PBE0 predicts that a La dopant on a Hf site adjacent to a Si dopant on a Hf site in HfO2 (Pca2_1) (remark: the host may rearrange around La_Hf–Si_Hf(+2); the host may rearrange around La_Hf(+1)) has a binding energy of the complex (positive = bound) for (La_Hf–Si_Hf)^•• from La_Hf^• + Si_Hf^• of 0.51 eV. PBE0 predicts that a Ge dopant on an Al site adjacent to a Mg dopant on an Al site in α-Al2O3 (R-3c) (remark: some electrons of Ge_Al–Mg_Al(-4) may be the host's own; some electrons of Ge_Al(-3) may be the host's own) has a binding energy of the complex (positive = bound) for (Ge_Al–Mg_Al)′′′′ from Ge_Al′′′ + Mg_Al′ of -0.94 eV. r²SCAN predicts that a Si dopant on a Zr site adjacent to a Zr-site vacancy in m-ZrO2 (remark: the host may rearrange around Si_Zr–v_Zr(0); the host may rearrange around v_Zr(0); v_Zr can rearrange into a lower defect) has a binding energy of the complex (positive = bound) for (Si_Zr–V_Zr)^× from Si_Zr^× + V_Zr^× of 0.92 eV. HSE06 gives an Al dopant on a Ga site adjacent to a P dopant on a N site in wurtzite GaN (P6_3mc) a binding energy of the complex (positive = bound) for Fermi level at the valence band maximum of -0.20 eV, a binding energy of the complex (positive = bound) for Fermi level in the middle of the gap of -0.23 eV, a binding energy of the complex (positive = bound) for Fermi level at the conduction band minimum of -0.23 eV and a binding energy of the complex (positive = bound) for neutral pair from neutral constituents of -0.23 eV.